Computed values

Ba$_{2}$PbO$_{3}$ (space group Cm)
functional: r²SCAN
average volume per atom: 20.6 A^3/atom

Na$_{3}$Br (space group P4/nmm)
functional: r²SCAN+rVV10
crystal density: 1.87 g cm⁻³
ΔE vs. competing phases: 68 meV/atom
cohesive energy: 2.05 eV/atom
DOS(E$_{F}$): 0.29 per eV per atom

Li$_{4}$HgP$_{2}$ (space group R3m)
functional: a learned potential, Reuss's bound at 300 K, on a structure that the potential relaxed and DFT didn't
MLIP-predicted bulk modulus (Reuss average) at 300 K: 47.3 GPa

NbSeBr (space group P6$_{3}$mc)
functional: optB86b-vdW
exfoliation energy: 27.9 meV Å⁻²